Calculated properties

HSE06 predicts that a pair made of W replacing In and an In vacancy defect in IGZO (InGaZnO4) [No. 10] (Ga and Zn ordered in rows, charge +1, spin 1/2, on the In site with 6 O at a mean 2.19 Å and the In site with 6 O at a mean 2.19 Å, about C1 symmetry, nucleus: Zn with 5 O at 1.97 to 2.20 Å, 2.02 Å from the atom with the most spin) (remark: the isotropic part lacks core polarization) has a ⁶⁷Zn principal hyperfine coupling constant (smallest in magnitude) of -13.9 MHz, a ⁶⁷Zn principal hyperfine coupling constant (intermediate in magnitude) of -19.5 MHz and a ⁶⁷Zn principal hyperfine coupling constant (largest in magnitude) of -20.0 MHz. r2SCAN on r2SCAN+rVV10 geometries predicts that reacted GaMe (split into GaHO (with OH from the slab, with no bond to the surface) and CH3 (on Si)) on α-cristobalite SiO2 (101) with silanol number α_OH = 4.9 nm⁻² (single silanols) (surface coverage 0.61 nm⁻²) (remark: other products may be lower) has a vacuum level (VL) shift due to the adsorbate, referenced to the adsorbate-free surface of -0.12 eV.